Simulation summary

* Cu3Au-type PtNi3, (001)-plane biaxial strain: +1.5%: PET-OMat-S (machine-learned potential) atomic volume 12.3 Å^3/atom